First-principles data

orthorhombic HfTiN in Pmn2$_1$, neutral N self-interstitial, periodic cell with 24 atoms by DFT-r2SCAN -> density of states within about 0.4 eV of the Fermi level 0.452 states/eV per atom
orthorhombic ordered W$_{0.25}$Mo$_{0.75}$Te$_2$ in Pmm2, neutral Mo vacancy (site 3 of 3), pure-element reservoirs, 24-atom supercell by rev-vdW-DF2 -> defect formation energy 3.03 eV
tetragonal La$_2$Pd$_2$Cd in P4/mbm by DFT-PBEsol (remark: doubtful) -> density of states within about 0.2 eV of the Fermi level 0.703 states/eV per atom
orthorhombic VW$_2$Ge$_2$Si$_4$ in Fmmm by DFT-PBE -> elastic Debye temperature 558.9 K
Hf3TiS8 in P2/m, neutral Hf vacancy (site 3 of 3), 24-atom cell by DFT (LDA) (remark: doubtful: the moment doesn't fit the electron count, so bands are partly filled on this k-mesh) -> net spin moment of the cell 0.523 μB, largest spin moment on one atom 0.091 μB
1T-TiSe2 in P-3m1, sheet, 1 layer by DFT (LDA) -> density of states within about 0.2 eV of the Fermi level 0.302 states/eV per atom
tetragonal calcium diazenide in I4/mmm, (100) facet, 7.1 Å thick by DFT (LDA) -> calculated band gap 0.00 eV
Sb2AsS2 in C2/m, (110) surface, 11.0 Å film by revPBE+D3(BJ) -> electron affinity 4.76 eV
lonsdaleite (C) in P63/mmc, (0001) surface, 6.2 Å film, hydrogen-capped by HSE06@PBE -> electron affinity 0.76 eV
LiOH, neutral Li vacancy in a sheet, 24-atom cell, from the pure elements by DFT (LDA) (remark: doubtful: it includes the strain energy of another functional's geometry) -> defect formation energy 5.29 eV
MoSi2-type FeAl$_2$ in I4/mmm, (001) facet, 12.7 Å thick by DFT-PBEsol (remark: doubtful) -> work function 2.92 eV
rhombohedral In$_4$NP$_2$As in R3m, (11-20) facet, 4.0 Å thick by DFT-PBEsol -> surface energy 0.42 J/m²